First-principles data

TiNbO4 [I-4m2], double counting: following, bands: r2scan, kelvin: 600, wavelength: 633 / r2SCAN+DMFT at 600 K with no U on the anions, paramagnetic / lowest DMFT plasmon energy E$_{p}$ (most conductive polarization or polarization average): 1.90 eV